Calculated properties

Calculations on CuBO$_{3}$ [R$\bar{3}$c, rhombohedral] with r2SCAN yield an incompressibility of 183 GPa.